{"formula": "Pd₃AuInSn", "sg": "P3m1, #156", "xc": "PBE", "resistivity times mean free path, ρλ (along c) [10⁻¹⁶ Ω m²]": 11.33}